Within HSE06 ΔSCF on r²SCAN+rVV10 geometries, an F atom (in F2S; bonded to S; one of 2 alike) of reacted SF4 (split into F2S (on Si) and 2 × F (on Si)) on Si(100)-(2×1):H with H–Si–Si–H dimers (coverage = 0.85/nm2) (remark: not checked against measurements; other products may be lower) is found to have a shift in fluorine 1s binding energy from the average for nonequivalent fluorine atoms bonded to sulfur in SF4 vapor of -4.81 eV.
Within r²SCAN ΔSCF on r²SCAN+rVV10 geometries, an F atom (bonded to Hf of the surface; accepting an H bond from O) of reacted HF (split into F (on Hf) and H (on O)) on hydroxylated monoclinic HfO2 (-111) facet with 2.3 terminal OH and 2.3 μ-OH groups per nm² (coverage = 0.76/nm2) (remark: not checked against measurements; other products may be lower) is found to have a F 1s binding energy shift relative to F bonded to H in gas-phase HF of -4.84 eV, a F 1s XPS shift due to initial-state effects, relative to H-bound F in HF vapor of -1.20 eV and a final-state term of ΔBE(F 1s) vs. gas-phase HF (reference F bonded to H) of -3.64 eV.
An F atom (bonded to Si of the surface; one of 2 alike) of reacted NF3 (split into FNO (with O from the slab, with no bond to the surface) and 2 × F (on Si)) on a-SiO2 (4.1 OH/nm²) (coverage = 0.69/nm2) was studied in PBEsol ΔSCF on r²SCAN+rVV10 geometries (remark: not checked against measurements; one small patch, and a learned potential made the glass; the surface is metastable, as it has a lower form; other products may be lower), where its F 1s binding energy shift relative to F bonded to N in gas-phase NF3 equals -2.09 eV.
An F atom (in HF, which has no bond to the surface; bonded to H; donating an H bond to O) of reacted SF4 (split into F2OS (with O from the slab, with no bond to the surface), HF (with H from the slab, with no bond to the surface) and F (on Al)) on amorphous Al2O3 with 7.2 OH per nm² (coverage 0.90 per nm²) was studied in r²SCAN ΔSCF on r²SCAN+rVV10 geometries (remark: not checked against measurements; one small patch, and a learned potential made the glass; the surface is metastable, as it has a lower form; other products may be lower), where its shift in fluorine 1s binding energy from the average for nonequivalent fluorine atoms bonded to sulfur in SF4 vapor equals -3.24 eV, its initial-state part of the F 1s shift (relative to F bonded to S in gaseous SF4, the mean over its unlike such atoms) equals -2.88 eV and its final-state (screening) part of the F 1s shift (relative to F bonded to S in gaseous SF4, the mean over its unlike such atoms) equals -0.36 eV.
An F atom (bonded to Zr of the surface) of reacted XeF2 (split into Xe (on Zr) and 2 × F (on Zr)) on clean monoclinic ZrO2(-111) slab (coverage = 0.75/nm2) was studied in PBEsol ΔSCF on r²SCAN+rVV10 geometries (remark: not checked against measurements; other products may be lower), where its F 1s binding energy shift relative to F bonded to Xe in gas-phase XeF2 equals -2.69 eV.